Computed values

| compound | symmetry | system | theory | result |
|---|---|---|---|---|
| NbO-type WN | - | (100) face | r²SCAN | r2SCAN E_ads(H₂O, molecular) -0.98 eV |
| K4CdAs2 | R-3m | - | r²SCAN | r2SCAN electronic dielectric constant 4.74 |
| Pb3Ir4O14 | R-3m | neutral O vacancy, O-rich | r²SCAN | formation energy -0.26 eV |
| Zr₂SiSe | Cmcm | - | r²SCAN | density 6.31 g/cm³; energy relative to competing phases 42 meV/atom; cohesion energy 5.87 eV per atom; N(EF) 0.44 per eV per atom |